Calculated properties

formula & symmetry & system & functional & remark & reciprocal of the direction-averaged inverse hole effective mass [m₀] \\
\hline
Li2MnV3O8 & R3m & at 4 GPa & PBE & doubtful: the gap is so narrow that the bands may be inverted & 2.183 \\